Calculated properties

## rhombohedral Ba₂SrZn₂Ga₂ (R3̄m), (112̄0) slab, d_slab = 9.0 Å
PET-OMat-S (machine-learned potential) results
surface energy: 0.45 J/m2

## hexagonal Nb₄AlC₂As (P6̄m2), neutral antisite arsenic on the niobium sublattice (As_Nb) (site 2 of 2), 32 atoms per supercell
DFT (LDA) results
density of states within about 0.4 eV of the Fermi level: 0.403 states/eV per atom

## triclinic Mg₂Cd₂Zn₃S₇ (P1)
DFT-HSE06 results
theoretical widest gap near the Fermi level: 3.127 eV
theoretical gap between filled and empty levels: 3.127 eV

## orthorhombic Mo₃CAs (Cmcm)
HISS results
theoretical band gap: 0.00 eV

## tetragonal ZrIr₂Cu (P4/mmm), neutral copper vacancy (V_Cu), 32 atoms per supercell
r2SCAN+SOC results
density of states within about 0.4 eV of the Fermi level: 0.716 states/eV per atom

## trigonal KLiPdCl₆ (P312)
rSCAN results
remark: doubtful
mean electron effective mass: 5.93 m_e

## orthorhombic potassium aurate (Cmcm)
DFT-r2SCAN results
lattice constant a: 4.232 Å
lattice constant b: 11.99 Å
lattice constant c: 6.009 Å

## tetragonal ScGa₃Al₂N₆ (P4̄m2), neutral nitrogen vacancy (V_N) (site 2 of 3), 48 atoms per supercell
DFT-PBEsol results
remark: doubtful: the moment doesn't fit the electron count, so bands are partly filled on this k-mesh
net spin moment of the cell: 0.556 μB
largest spin moment on one atom: 0.043 μB